Calculated properties

| Formula | Space group | Case | measured | Functional | Result |
|---|---|---|---|---|---|
| Zr2Si | I4/mmm | (100) surface, 7.7 Å film | bulk Zr2Si (tetragonal, I4/mcm): band gap = 0 eV (metallic, no gap) | SG4 | calculated bandgap energy 0.00 eV |
| SrAg8Ga4 | P-1 | lithium atom occupying a silver lattice site (10-fold site), 1 in every 16 substituted | - | DFT (PBEsol) | average DOS within approximately ±0.4 eV of the Fermi level 0.305 states/eV per atom |
| W3SnS4Se4 | Pm | - | - | rev-vdW-DF2 | average DOS within approximately ±0.4 eV of the Fermi level 0.222 states/eV per atom |
| InAl2B | C2/m | - | - | DFT-LDA | calculated bandgap energy 0.00 eV |